Crystal	Symmetry	Case	Theory	Remark	Result
gaseous Mo(tBu)Cl5	-	name: (tert-butyl)pentachloromolybdenum	B2GP-PLYP-D3(BJ)//ωB97X-D3(BJ)	not checked against measurements; lacks the spin-orbit correction	anion vertical detachment energy (the anion is rearranged) 2.37 eV
hydrogenated a-SiCN containing 21 atom % H (Si₄₆N₃₂C₂₆H₂₈ supercell)	-	reaction Si-C + H2O → Si-OH + H-C of one molecule with one Si-C bond, at a single typical bond 2.08 Å long, where the attacked Si has 1 Si–H, 1 Si–N and 2 Si–C bonds and the leaving C has 1 C–H and 3 C–Si bonds, the reacting one at 93°, 120° and 138° to the others	PBE0-D3(BJ) on r2SCAN+rVV10 geometries	barely checked against measurements; the glass is a bond-switching model; this glass's gap and easiest reactions may be those of defects; probably about 0.2 eV too low, to judge by coupled cluster on molecules	transition-state energy (relative to the free gas and the empty glass) 1.28 eV; activation barrier (from the molecule's lowest state beside the bond) 1.13 eV
*CH₃OH → *CH₂OH + *H on the Al/Ni-terminated NiAl(110) facet	-	-	optB88-vdW//rev-vdW-DF2	the same calculation in rev-vdW-DF2 missed its lab check	activation barrier from the adsorbed reactant 1.49 eV; energy of the transition state relative to the gas-phase reactant 0.74 eV
fragmentation of adsorbed SiH₂CH₃ into CH₃ and SiH₂ adspecies on Si-terminated Mo₅Si₃(110)	-	-	rev-vdW-DF2	this method missed its lab check	activation barrier from the adsorbed reactant 1.75 eV
diffusive transport of nitrogen along the Σ5[001](310) symmetric tilt GB in molybdenum (bcc)	-	-	DFT (PBEsol)	the same calculation in r2SCAN missed its lab check	activation energy including any defect formation (along [001]) 1.18 eV; activation energy including any defect formation (along [1-30]) 1.23 eV; activation energy in the easiest direction minus the bulk's 0.39 eV; activation energy in the easiest direction minus the bulk's, plus the segregation energy -1.51 eV
trisilylamine adsorbed on bare α-Al2O3(0001)	-	coverage 0.73 per nm², reacted: split into Si3NH8 (on Al and O) and H (on Al), 1 Si-H bond opened	HSE06-D3//r2SCAN+rVV10	not checked against measurements; other products may be lower	reactive adsorption energy from the gas (negative if exothermic) -2.90 eV
amorphous InGaZnO4 of low density (5.53 g/cm³)	-	In atom (neighbours O at 2.07, 2.09, 2.28, 2.37 and 2.37 Å; nearest metal Zn at 3.14 Å; 2.11 Å from the defect) with the most spin in its sphere at an O vacancy (charge +1; the missing O was bonded to 2 In and 1 Zn; nearest metals In at 2.1 Å, In at 2.1 Å, Zn at 2.7 Å, Zn at 3.6 Å and Zn at 3.7 Å)	LAK on r2SCAN geometries	not checked against measurements; a learned potential made the glass; it may ionize in a larger cell; the isotropic part lacks core polarization; this form is never the stable one in HSE06	isotropic ¹¹⁵In hyperfine coupling 2351 MHz; principal ¹¹⁵In hyperfine value (smallest in size) 2298 MHz; principal ¹¹⁵In hyperfine value (middle in size) 2301 MHz; principal ¹¹⁵In hyperfine value (largest in size) 2453 MHz
reactant complex of the gas-phase abstraction Rh(EtCp)(chd) + H → Rh(cyclo[C(CHCH3)CHCHCHCH])(chd) + H2	-	doublet; chd: 1,3-cyclohexadiene	PW6B95-D3(BJ)//ωB97X-D3(BJ)	not checked against measurements	enthalpy at 298 K relative to the separated reactants -107.6 kJ/mol
adsorbate-free Ru (0001) facet	-	reacted NF3 (split into N (on Ru) and 3 × F (on Ru)), adsorption density 0.99 nm⁻²	r2SCAN on r2SCAN+rVV10 geometries	other products may be lower	work function with the adsorbate 5.71 eV
near-interface O vacancy at Al₂O₃ on cation-terminated In₀.₅Ga₀.₅As(001)	-	0.0 Å into the amorphous Al2O3 from interface 2, the lower cation-terminated (001) face of In0.5Ga0.5As against Al2O3, at a site bonded to 1 Al + 1 Ga + 1 In, Fermi level at the VBM of In0.5Ga0.5As, against O2 molecules	r2SCAN meta-GGA	one site in one model; not converged with the cell's size; not checked against measurements	formation energy (charge 0) 3.33 eV
hexafluoroacetylacetone (enol) adsorbed on bare W(110)	-	adsorbed without dissociation, 0.88/nm²	vdW-DF2	-	shortest bond from adsorbate O to surface W 2.03 Å
H/Si(001)-(2×1)	-	reaction Ge2H6(g) + H* → GeH3* + GeH4(g) (exchange with a surface group; the molecule's Ge atom gives one of its own H atoms to the leaving group, and takes the surface's) at a surface Ge atom next to Si, in-plane supercell area 2.36 nm²	transition-state theory on rev-vdW-DF2//r2SCAN+rVV10	not checked against measurements	log10 of the rate of crossing the barrier in s⁻¹ (from the gas at 1 Torr, per free site, 400 °C) -5.2; log10 of the rate of crossing the barrier in s⁻¹ (from the gas at 1 Torr, per free site, 600 °C) -3.2; log10 of the rate of crossing the barrier in s⁻¹ (from the gas at 1 Torr, per free site, 800 °C) -1.9; log10 of the rate of crossing the barrier in s⁻¹ (from the gas at 1 Torr, per free site, 1000 °C) -1.0; log10 of the rate constant of crossing the barrier in s⁻¹ (from the adsorbed state, 400 °C) 3.5; log10 of the rate constant of crossing the barrier in s⁻¹ (from the adsorbed state, 600 °C) 5.9
HfZrO4	Pc	C on O's site, polar orthorhombic phase, Hf and Zr in alternate (001) planes, charge +3, spin 1/2, on the O site with 2 Hf and 2 Zr at a mean 2.19 Å, about C1 symmetry, nucleus: C with 2 O at 1.38 to 1.39 Å, 1 Hf at 2.26 Å and 2 Zr at 2.32 to 2.74 Å, part of the defect and with the most spin	HSE06 hybrid DFT	-	isotropic ¹³C hyperfine coupling a 71.5 MHz; axial ¹³C hyperfine coupling b (A∥ = a + 2b) 63.1 MHz; net spin on the atom (in its Voronoi cell) 0.562 electrons; net s spin on the atom (in its PAW sphere) 0.021 electrons; net p spin on the atom (in its PAW sphere) 0.314 electrons
wurtzite Al0.75Sc0.25N with B on 8.33% of the cation sites	-	(0001) film at -2% biaxial strain, one quasi-random Al32Sc12B4N48 cell, single domain	DFT (PBEsol)	not checked against measurements	elastic constant C11 300 GPa; elastic constant C12 149 GPa; elastic constant C13 122 GPa; elastic constant C33 268 GPa; elastic constant C44 80 GPa
Tc–I pair (neutral atoms, isolated)	-	lowest-energy state found, separate α and β spatial orbitals	scalar-relativistic CCSD(T)	less sure, as one determinant describes the pair poorly; unlike r2SCAN's	net number of unpaired spins (2.4 Å apart) 4
H₂F₃⁻-induced Si–Si cleavage of Si(OH)₃-SiH₃ in water (cluster model for Si)	-	3 additional explicit H₂O, etchant at 1 mol L⁻¹, associative reaction path	PBE0-D3(BJ)/SMD//B3LYP-D4	this method missed its lab check	Gibbs energy of the reactant complex relative to the separated reactants (25 °C) 7.9 kJ/mol; Gibbs energy of the first transition state relative to the separated reactants (Si-F forms, 25 °C) 53.5 kJ/mol; Gibbs energy of the intermediate relative to the separated reactants (adduct, 25 °C) 38.3 kJ/mol; Gibbs energy of the second transition state relative to the separated reactants (Si-Si breaks and 4 H transfers, 25 °C) 54.8 kJ/mol; Gibbs energy of the product complex relative to the separated reactants (25 °C) -105.6 kJ/mol
ZB GaN containing 25% strontium and 25% tin (cation basis)	-	stress-free, Ga₂₄Sr₁₂Sn₁₂N₄₈ SQS supercell, one configuration	r2SCAN+rVV10	-	effective coordination number of N 3.1; mean bond length of N 2.015 Å
Si(110), each top Si atom capped by one H, after adsorption of 1.6 HCl nm⁻²	-	reaction HCl(g) → HCl(surface, split or whole), 1.25 nm² slab cell	RPBE//r2SCAN+rVV10	r2SCAN+rVV10 missed its lab check on metals; a rebuilt layer, which a real surface needn't reach	mean reaction energy (from zero up to this coverage) -0.28 eV; mean reaction energy (from 0.8 per nm² up to this coverage) -0.54 eV
reaction Co(iPr-dad)2* → Co(CH3CH(CH3)NCHCNCH(CH3)CH3)(iPr-dad)* + H* on Co/Si-terminated CoSi(100)	-	iPr-dad: 1,4-diisopropyl-1,4-diazabutadiene	harmonic transition-state theory on RPBE//rev-vdW-DF2	an adsorbed state has a lower form, perhaps behind a barrier; the reactant is unbound in this method, so this means little	log10 of the forward rate constant in s⁻¹ (200 °C) 13.0; log10 of the forward rate constant in s⁻¹ (300 °C) 13.1; log10 of the forward rate constant in s⁻¹ (400 °C) 13.1
P21/c phase of ZrO₂	-	film constrained in plane to the (111) net of the polar phase, biaxially strained by -1%, in its own energetically favored orientation	r2SCAN+rVV10	not checked against measurements; the monoclinic phase is strongly distorted	mean static permittivity (at fixed strain) 23.9; static permittivity normal to the film (at fixed strain, with its long axis at about 55° to the film's normal, its twofold axis at about 55° to the film's normal and the normal within its acute angle) 22.0; mean optical permittivity 4.87; lowest principal static permittivity (at fixed strain) 16.8; middle principal static permittivity (at fixed strain) 23.3; highest principal static permittivity (at fixed strain) 31.6
hydroxylated anatase TiO2(001), with 4.7 terminal OH per nm², after replacing 4.7 OH per nm² by F	-	1.28 nm² cell	r2SCAN+rVV10	-	mean Bader charge before the modification (surface Ti bonded to 1 F of the added atoms) 2.32 e; mean Bader charge after the modification (surface Ti bonded to 1 F of the added atoms) 2.35 e; mean length of the intact back bonds to O before the modification (surface Ti bonded to 1 F of the added atoms) 1.928 Å; mean length of the intact back bonds to O after the modification (surface Ti bonded to 1 F of the added atoms) 1.944 Å
gas-phase electron-impact dissociative ionization CHF₂OCH₃ + e⁻ → OCH₃⁺ (rearranged) + CHF₂ + 2e⁻	-	parent molecule: difluoromethyl methyl ether	PBE0-D3(BJ)//ωB97X-D3(BJ)	-	thermochemical threshold energy at 0 K 11.43 eV
amorphous Si3N4 with 4.3 NH2 and 4.3 NH per nm²	-	O atom (in C2F3O2; bonded to C, and to Si of the surface) of reacted CF3COOH (split into C2F3O2 (on Si) and H (on N)), coverage 0.86 per nm²	r2SCAN ΔSCF on r2SCAN+rVV10 geometries	its lab check passed, but had no case like this; one small patch, and a learned potential made the glass; the surface is metastable, as it has a lower form; other products may be lower	core-level O 1s binding energy (from the vacuum level of the adsorbate-free surface, calibrated to one measured line) 537.77 eV
monoclinic HfO₂	P2₁/c	Sc_{Hf} center, spin-polarized, total moment 2 μB at charge state +1 and 1 μB at charge state 0	DD-r2SCAN	the same atoms are lower as another defect; such values missed their lab check	effective phonon energy (charge +1, along the +1/0 configuration coordinate) 29 meV; relaxation energy (charge 0, from the geometry of charge +1) 1.31 eV; Huang Rhys factor (charge 0, from the geometry of charge +1) 36; effective phonon energy (charge 0, along the +1/0 configuration coordinate) 31 meV